Computed values

InGaZnO₄ (P2/m), (Ga_Zn–N_O) defect complex, Ga and Zn ordered in rows, charge +1, spin 1/2, on the O site with 2 Ga and 2 Zn at a mean 2.03 Å, about Cs symmetry, nucleus: O with 2 Ga at 1.89 to 2.17 Å and 2 Zn at 1.96 to 1.99 Å, 2.79 Å from the atom with the most spin, mean of 2 alike / DD-PBE0 on HSE06 geometries / ¹⁷O isotropic hyperfine coupling constant -11.3 MHz / ¹⁷O dipolar hyperfine coupling T (A∥ = a_iso + 2T) -5.51 MHz / spin-up minus spin-down electron count in the atom's Voronoi cell 0.029 electrons
a Si dangling bond (backed by one Ge, one O and one Si) with added OH near the interface of HfO2/SiO2 on Si0.5Ge0.5(001) strained to Si, 0.6 Å into the Si0.5Ge0.5 from interface 1, the upper (001) face of Si0.5Ge0.5 against SiO2 / DFT (r2SCAN) (remark: one site in one model; this method missed its lab check) / O–H interatomic distance, q = 0 0.962 Å / harmonic O-H bond-stretching frequency, q = 0 3797 cm^-1 / anharmonic O-H stretch vibration wavenumber, q = 0 3621 cm^-1 / harmonic O-D stretch wavenumber at charge state 0 2764 cm^-1 / anharmonic O-D stretch wavenumber at charge state 0 2670 cm^-1
clean RuAl(110), F atom (bonded to Al of the surface) of reacted CF2 (split into CF (on Ru) and F (on Al)), coverage 1.00 per nm² / r2SCAN+rVV10 (remark: other products may be lower) / bond length between adsorbate F and surface Al 1.76 Å / z − z(top heavy atom of the adsorbate-free surface) 1.5 Å
clean tungsten (110) surface, reaction Mo(PhEt)2 → C16H19Mo* + H* (by C-H scission; Mo(PhEt)2 = bis(ethylbenzene)molybdenum) at a full inhibitor layer of aniline (bound by aniline → C6H6N* + ½ H2; 2.0 per nm²), 1.48 nm² cell, gas at 10 Pa / transition-state theory on optB88-vdW//r2SCAN+rVV10 (remark: not checked against measurements; with estimated vibrations) / Ea(from adsorbed state, 250 °C) in the Arrhenius rate law 0.14 eV / log k (base 10, k in s⁻¹) for the surface reaction from the adsorbed state at 250 °C 10.3 / log10 of the reverse rate constant in s⁻¹ at 250 °C 6.9
reaction Mo(HN(CH3)2)(N(CH3)2)N* → Mo(N(CH3)2)N* + HN(CH3)2* on Mo/N-terminated β-Mo2N(001) / RPBE//rev-vdW-DF2 / forward activation barrier from the adsorbed reactant 0.98 eV
diamond cubic Si (Fd3̄m), (Va_Si–Va_Si) defect complex, charge -1, spin 1/2, about Cs symmetry, nucleus: Si with 3 Si at 2.36 to 2.40 Å, 3.58 Å from the atom with the most spin, mean of 2 alike / hybrid DFT (HSE06) (remark: the ground state is unsure; may not be the lowest state of this charge; may be spin-contaminated; not the lowest state that a search found) / spin-up minus spin-down electron count in the atom's Voronoi cell 0.237 electrons / s-orbital spin population in the atom's PAW sphere 0.043 electrons / net p-electron spin within the atom's projector augmented-wave sphere 0.064 electrons / d-projected spin magnetization within the atom's PAW sphere 0.002 electrons
SiOCH model surface of methylated a-SiO₂ (2.8 Si-CH₃/nm², 1.4 OH/nm²), reaction O-H* + Hf(OiPr)4 → O-Hf(OiPr)3* + iPrOH (Hf(OiPr)4 = tetraisopropoxohafnium), 1.45 nm² cell / HSE06-D3(BJ)//r2SCAN+rVV10 (remark: not checked against measurements; one patch of a glass that a learned potential made; the slab may have a lower form) / reaction energy before product desorption, relative to the separated reactants -1.85 eV / ΔE_rxn (separated reactants → separated products) -0.95 eV / reaction energy for desorption of the gaseous product 0.90 eV
two-atom system of uncharged Ru and Te in free space, lowest electronic state found, relative to the separate atoms / scalar-relativistic ωB97M-V (remark: not checked against measurements) / potential energy of interaction with the atoms 0.8 Å apart 639.0 eV / potential energy of interaction with the atoms 0.9 Å apart 403.2 eV / potential energy of interaction with the atoms 1 Å apart 261.0 eV / potential energy of interaction with the atoms 1.1 Å apart 170.6 eV / potential energy of interaction with the atoms 1.2 Å apart 111.1 eV / potential energy of interaction with the atoms 1.3 Å apart 71.98 eV
4H-SiC (P6₃mc), F_C, in its lowest form at each charge / hybrid DFT (HSE06) (remark: not checked against measurements) / defect level E(+1/0) − Ev, hydrostatic strain with ΔV/V₀ = -1.5% 2.923 eV / defect level E(+1/0) − Ev, hydrostatic strain with ΔV/V₀ = +1.5% 2.851 eV / (+1/0) charge transition level above the VBM at +2% biaxial strain in the (001) plane 2.845 eV / ε(+1/0) − E_VBM for the lowest-energy orientation under [100] uniaxial stress at -1% strain 2.809 eV / ε(+1/0) − E_VBM for the lowest-energy orientation under [100] uniaxial stress at +1% strain 2.862 eV
second transition state in the aqueous cleavage of the Si-N bond of Si(OH)3-NHSiH3 (a cluster model of silicon nitride) by F⁻, 1 further explicit water, etchant at 1 mol/L, associative path; at this point: H transfer / B3LYP-D4/C-PCM / Si–N distance to the leaving group 1.934 Å / unsigned wavenumber of the imaginary mode 720 cm^-1
Ti on Al's site in a stack of amorphous Al₂O₃ between TiN(001) electrodes, 2.0 Å from the electrode's outer plane at interface 1, at a site bonded to 4 O, 8.6×10¹³ per cm² / LAK (remark: one site in one model; the defect moves or rebonds away from this site; includes a wider rearrangement of the stack; another form of the defect shifts it differently; only its sign was checked against measurements) / ΔΦB,n (> 0 when the effective work function increases) 0.60 eV
beta-Ga₂O₃ (C2/m), Ca_Ga, charge -1, on the Ga site with 6 O at 1.94 to 2.07 Å, atom: O with 2 Ga at 1.79 Å and 1 Ca at 2.16 Å, 2.2 Å from the defect / DFT (r2SCAN) / net Bader charge on O in the ground state -1.33 e / Bader charge difference Δq of O (defective minus pristine crystal) -0.03 e
HfO₂ (Pca2₁), (N_O–Si_Hf) defect complex, in its lowest form at each charge / DFT (r2SCAN) (remark: not checked against measurements) / lowest principal value of the elastic dipole tensor for q = +3, EF = E_VBM (positive = expansive) -8.5 eV / middle principal elastic dipole moment at charge +3, Fermi level at VBM (sign convention: positive expands the crystal) -0.3 eV / largest principal value of the elastic dipole tensor in charge state +3 with the Fermi level at the VBM (positive for lattice expansion) 2.0 eV
freestanding (101)-oriented tetragonal ZrO₂ (P42/nmc) thin film with a thickness of 6 cation layers, indexed on a 3.6 × 3.6 × 5.2 Å cell, bare, doped with 1 Ge for Zr per 45 Å² cell, dopants in the second cation layer / r2SCAN on r2SCAN+rVV10 geometries (remark: the same calculation in r2SCAN+rVV10 missed its lab check) / segregation energy from the film's middle (negative if favorable) -0.079 eV per Ge
gas-phase dissociative ionization e⁻ + Ir(acac)(CO)2 → Ir(CO)2 + acac⁺ (rearranged) + 2 e⁻, acac: acetylacetonato / B2GP-PLYP-D3(BJ)//ωB97X-D3(BJ) (remark: not checked against measurements) / thermochemical onset at 0 K 13.09 eV
Zr (P6₃/mmc), vacancy-mediated Co diffusion, on Zr's site, paired with a vacancy of Zr / optB86b-vdW on r2SCAN geometries (remark: not checked against measurements; a lower path may be missing) / Em (3D) 0.73 eV / energy of the highest solute–vacancy exchange transition state above the lowest-energy solute–vacancy pair 0.73 eV